Co2Pt2NiAl, (010) film, about 7 Å thick (on the ordered crystal's own axes) / DFT (PBEsol) / electron work function 5.02 eV
Sr2NiO3Cl(100) (P4/nmm), thickness t = 7.6 Å / DFT (PBEsol) / electron work function 4.55 eV
Ti2WRu(110) (P4/mmm), thickness t = 6.5 Å / r2SCAN meta-GGA / electron work function 4.60 eV
YScSi(001) (I4/mmm), thickness t = 7.6 Å / DFT (PBEsol) / electron work function 2.70 eV
SrMgZnGa2(100) (I-4m2), thickness t = 4.4 Å / vdW-DF3-opt1 / electron work function 3.16 eV
C14 Be2Re(10-10), thickness t = 7.5 Å / r2SCAN meta-GGA / electron work function 4.59 eV
LaZnAs2 (P4/nmm), (100) surface, 6.1 Å film / DFT (PBEsol) / electron work function 3.94 eV
AuAl(010) (Pnma), thickness t = 7.0 Å / DFT (PBEsol) / electron work function 4.33 eV
TaCo6Si6 (P6/mmm), (10-11) surface, 10.9 Å film / HSE06 hybrid DFT / electron work function 5.09 eV
Hf2Co3Al(10-10) (P6_3/mmc), thickness t = 13.0 Å / DFT (PBEsol) / electron work function 3.97 eV
Sc2In2S(11-20) (R-3m), thickness t = 5.2 Å / DFT-LDA / electron work function 3.83 eV
InBiS, iodine incorporated on the sulfur sublattice in a sheet, substituted fraction x = 1/12 / r2SCAN meta-GGA (remark: doubtful: a missing or small moment may come from starting with too little spin, or none) / electron work function 3.58 eV
Zr2Si(10-10) (P-62m), thickness t = 19.0 Å / HSE06 hybrid DFT / electron work function 3.56 eV
Mg2Pd2In3(100) (C2/m), thickness t = 4.6 Å / MS1 / electron work function 3.89 eV
Pt5Cu(100) (C2/m), thickness t = 11.6 Å / r2SCAN+SOC / electron work function 5.73 eV
VPd5Au2(100) (I4/mmm), thickness t = 3.9 Å / DFT (PBEsol) / electron work function 5.05 eV